Simulation summary

When an O atom (bonded to 2 Ga and 1 Zn; to 1 In, 1 Ga and 1 Zn without the defect; 1.69 Å from the defect) at an O vacancy (charge +2; the missing O was bonded to 1 Ga and 3 Zn; nearest metals Zn at 2.1 Å, Zn at 2.1 Å, Ga at 2.1 Å, Zn at 2.3 Å and Ga at 3.1 Å) in amorphous form of InGaZnO4 is calculated with LAK on r²SCAN geometries (remark: such values missed their lab check; a learned potential made the glass; the sign means little, as η is near 1), the ¹⁷O NMR quadrupolar coupling parameter C_Q is 4.29 MHz.